Formula, System, Theory, Remark, Result
amorphous InGaZnO4 (cooled at 270 K/ps), "O atom (bonded to 1 In and 2 Ga; 3.68 Å from the defect) at an O vacancy (charge +2; the missing O was bonded to 1 In and 2 Zn; nearest metals Zn at 1.9 Å, Zn at 2.3 Å, In at 2.4 Å, Zn at 3.3 Å and In at 3.3 Å)", r²SCAN, such values missed their lab check; a learned potential made the glass, ¹⁷O C_Q 4.71 MHz; η (EFG) 0.12
amorphous In-Ga-Zn oxide (In:Ga:Zn = 4:2:3), "O atom (bonded to 2 In and 2 Zn; 2.79 Å from the defect) at an O vacancy holding one H (charge +1; as H on metal; the missing O was bonded to 1 In, 1 Ga and 2 Zn; nearest metals Zn at 1.8 Å, Zn at 2.1 Å, In at 2.5 Å, Ga at 2.9 Å and Zn at 3.4 Å)", HSE06 on r2SCAN geometries, such values missed their lab check; a learned potential made the glass, ¹⁷O C_Q 3.22 MHz
non-crystalline In–Ga–Zn oxide with [In]:[Ga]:[Zn] = 3:1:2, "O atom (bonded to 1 In and 3 Zn at 1.91 to 2.22 Å), defect-free, melt-quenched sample 6", r²SCAN, such values missed their lab check; a learned potential made the glass, ¹⁷O C_Q 4.33 MHz; η (EFG) 0.81
non-crystalline In–Ga–Zn oxide with [In]:[Ga]:[Zn] = 2:1:1, "O atom (bonded to 3 In and 1 Zn; 3.22 Å from the defect) at an O vacancy (charge 0; the missing O was bonded to 3 In and 1 Zn; nearest metals Zn at 1.7 Å, In at 2.1 Å, In at 2.1 Å, In at 2.6 Å and In at 3.5 Å)", r²SCAN, such values missed their lab check; a learned potential made the glass, ¹⁷O C_Q 2.57 MHz; η (EFG) 0.85